Computed values

AgSr4 (Fdd2, no. 43) / r2SCAN / field gradient Vzz (Ag) 1.05 ×10²¹ V/m² / field gradient's asymmetry (Ag) 0.04
Ti2Sr5N6 (P-1, no. 2) / r2SCAN / mean electron effective mass 0.65 m_e
HgRb4S3 (Cc, no. 9) / r²SCAN+rVV10 / volume 33.6 Å³/atom
CuPrGe2 (Cmcm, no. 63) / r2SCAN / interband ε2 (3 eV) 14 / interband ε2 (5 eV) 9.0
ThVO4Cl (C2/m) / r²SCAN shifted to the HSE06 gap / refractive index at 589 nm (along b) 1.95 / refractive index at 589 nm (at 3° from c) 2.10 / refractive index at 589 nm (nearly perpendicular to the bc plane) 2.13
Bi2Pd2La (P4/nmm, no. 129) / r²SCAN+rVV10 / mean Bader charge (La) 1.58 e / mean Bader charge (Pd) -0.71 e / mean Bader charge (Bi) -0.08 e
Nb4AuC2Se (P-6m2) / r2SCAN / electrons per atom (filled shells, Nb 4d) 4.1 / band centre from the Fermi level (filled shells, Nb 4d) -3.51 eV / electrons per atom (filled shells, Au 5d) 9.6 / band centre from the Fermi level (filled shells, Au 5d) -4.59 eV / electrons per atom (filled shells, C 2p) 3.2 / band centre from the Fermi level (filled shells, C 2p) -4.72 eV
U2PaCs3As6 (C2/m, no. 12) / r²SCAN+rVV10 / hole mass (along b) 1.2 m_e / hole mass (along a) 1.6 m_e / hole mass (normal to the ab plane) 3.1 m_e
InPt2Ba6 (C2/m, no. 12) / r2SCAN / net magnetic moment 0.07 μB/atom
IrLaH6 (R-3m, no. 166) / r²SCAN shifted to the HSE06 gap / refractive index at long wavelengths 2.50 / electronic permittivity 6.27 / refractive index at 589 nm 2.66 / birefringence at long wavelengths 0.257 / birefringence at 589 nm 0.317 / Abbe number 12
Pd4AlGe (Pmc21) / r2SCAN / permittivity at 633 nm (ε1) -7.3 / permittivity at 633 nm (ε2) 22
Sn2AlGa2RhSc3 (Amm2, no. 38) / r2SCAN / resistivity times mean free path along worst axis 30.2 ×10⁻¹⁶ Ω m²
ZnSrO2 (P3121, no. 152) / r2SCAN / shear modulus 32.8 GPa / Young's modulus 88.9 GPa / Poisson ratio 0.36 / density 5.06 g/cm³ / hydrostatic bulk modulus 102 GPa / universal anisotropy index 0.10
Na4K2Ge2O7 (P21, no. 4) / HSE06 / calculated band gap 4.87 eV
Y2Au2GeSi (P-6m2) / r2SCAN / absorption of a small sphere in water (400 to 700 nm) 20 μm²/μm³ / absorption of a small sphere in water (700 to 1350 nm) 5.5 μm²/μm³
AlNa2CsSb2 (Ibam, no. 72) / r²SCAN+rVV10 / band centre from the valence band top (filled shells, Sb 5p) -1.44 eV
Cs2KCoF6 (Immm) / r²SCAN+U / mean Bader basin volume (Cs) 33.4 Å³ / mean Bader basin volume (K) 17.9 Å³ / mean Bader basin volume (Co) 7.2 Å³ / mean Bader basin volume (F) 15.1 Å³
Zr3Ir2In3 (P-62m) / r2SCAN / elastic constant (C11) 221 GPa / elastic constant (C12) 105 GPa / elastic constant (C13) 102 GPa / elastic constant (C33) 175 GPa / elastic constant (C44) 79.4 GPa
In5TaTi6 (Cmmm, no. 65) / r2SCAN / mean Bader basin volume (Ti) 13.5 Å³ / mean Bader basin volume (Ta) 23.7 Å³ / mean Bader basin volume (In) 24.6 Å³
GeV3O9 (Cc, no. 9) / r²SCAN+U / electrons per atom (filled shells, O 2p) 4.8 / band centre from the valence band top (filled shells, O 2p) -4.35 eV
ScAgTl2Cl6 (R-3, no. 148) / r²SCAN+rVV10 / electrons per atom (filled shells, Cl 3p) 5.5 / band centre from the valence band top (filled shells, Cl 3p) -2.31 eV
IrRhV2Ge2 (Pm, no. 6) / r2SCAN / energy above hull 20 meV/atom / cohesive energy 5.47 eV/atom / density 9.34 g/cm³ / formation energy with spin-orbit coupling -0.521 eV/atom
MgPtAuIn (F-43m) / r2SCAN / calculated band gap with spin-orbit coupling 0.00 eV
hilgardite-3A (Ca2B5O9Cl·H2O) (P1, no. 1) / r²SCAN shifted to the HSE06 gap / onset of direct absorption at 1 per μm 7.81 eV / calculated onset above band gap 0.75 eV / onset of direct absorption at 10 per μm 8.40 eV / direct absorption at 589 nm 0.00 per μm / efficiency of an ideal solar cell 0.5 μm thick by direct absorption 0.0 %
Y6Ca13F43 (R3, no. 146) / r2SCAN / effective density of valence states at 300 K 4.6e+20 per cm³
Ru3FeY2 (R-3m, no. 166) / r2SCAN / field gradient Vzz (Y) 0.26 ×10²¹ V/m² / field gradient's asymmetry (Y) 0.00 / field gradient Vzz (Fe) -3.05 ×10²¹ V/m² / field gradient's asymmetry (Fe) 0.00 / field gradient Vzz (Ru) 3.41 ×10²¹ V/m² / field gradient's asymmetry (Ru) 0.63
Al2GaSc3 (P4/mmm, no. 123) / r2SCAN / reflectance (450 nm) 54 % / reflectance (550 nm) 60 % / reflectance (633 nm) 61 % / reflectance (650 nm) 61 %
Na7Y2P7O24 (P2/c, no. 13) / r²SCAN shifted to the HSE06 gap / onset of direct absorption at 1 per μm 7.76 eV / calculated onset above band gap 1.01 eV / onset of direct absorption at 10 per μm 8.07 eV / direct absorption at 589 nm 0.00 per μm / efficiency of an ideal solar cell 0.5 μm thick by direct absorption 0.0 %
Pd8Sc (I4/mmm, no. 139) / r2SCAN / states at the Fermi level 1.11 per eV per atom
CuMg3O4 (Cmmm) / r2SCAN / electron mass (along a) 1.1 m_e / electron mass (along c) 2.1 m_e / electron mass (along b) 5.4 m_e
In2Cd3Se3S3 (R3, no. 146) / r²SCAN + spin-orbit coupling / valence spin splitting 0.00 meV / valence spin splitting coefficient α 0.07 eV Å / conduction spin splitting 0.00 meV
CH5SeSBr3 (P1, no. 1) / r²SCAN+rVV10 shifted to the HSE06 gap / refractive index at long wavelengths 2.84 / electronic permittivity 8.08 / birefringence at long wavelengths 1.752 / birefringence at 589 nm 2.110 / onset of direct absorption at 1 per μm 0.99 eV / calculated onset above band gap 0.06 eV